First-principles data

According to PBEsol, BeCdGeS₄ (I-4) has a bulk modulus of 50 GPa.
At the PET-OMAD-S (machine-learned potential) level, Ti₆InPb (Pm-3) shows a bulk modulus of 107 GPa.
According to PBEsol, CsCd₂GaSe₄ (I-42m) has a bulk modulus of 35 GPa.
According to HSE06, ordered Ba₀.₅Ca₀.₅AuAg (P-3m1) has a bulk modulus of 46 GPa.
According to PET-MAD-S 1.6 (machine-learned potential), Li₂AgPO₄ (I-42m) has a bulk modulus of 74 GPa.
At the PBEsol level, CsTaO3 (R-3) shows a bulk modulus of 55 GPa.
According to PBEsol, ordered HgS₀.₂₅Te₀.₇₅ (Amm2) has a bulk modulus of 44 GPa.
According to HSE06, ZrNbC₂ (R3m) has a bulk modulus of 262 GPa.
At the EAM (force field) level, AgCu₂Al (I4/mmm) shows a bulk modulus of 120 GPa.
At the PBEsol level, SrNiCuSi (P-6m2) shows a bulk modulus of 78 GPa.
According to PBEsol, ordered GaP₀.₂As₀.₆Sb₀.₂ (R3m) has a bulk modulus of 66 GPa.
According to PBEsol, In4PAsSb2 (P3m1) has a bulk modulus of 49 GPa.